DFT-PBEsol gives PtSc₆Te₂ (No. 189) an average volume per atom of 21.5 Å3/atom. DFT-PBEsol predicts that AlGa₄As₅ (No. 82) has an average volume per atom of 23.0 Å3/atom. DFT-PBEsol gives Ga₂TeSe₄ (No. 87) (-1% axial strain in the [001] direction) an average volume per atom of 25.0 Å3/atom. DFT (r2SCAN) gives Pt8Zr (I4/mmm) an average volume per atom of 15.8 Å3/atom.